At the ωB97M-V//r²SCAN+rVV10 with a CCSD(T) cluster correction level, the ligand transfer F* + AlCl(CH3)2 → Cl* + AlF(CH3)2, which hands Cl to a top Si atom (originally bonded to 3 O and 1 F) on am-SiO<sub>2</sub> with 4.1 F per nm² of surface (in-plane supercell area: 1.45 nm2) (remark: r2SCAN+rVV10 missed its lab check on barriers; a higher saddle may lie on the way; one patch of a glass that a learned potential made) shows an energy barrier from the adsorbed state of 1.18 eV, a relative energy of the transition state, with the separated reactants as zero of 0.40 eV and an overall activation energy with desorption included, taken as the largest climb from any state to a later one of 1.18 eV.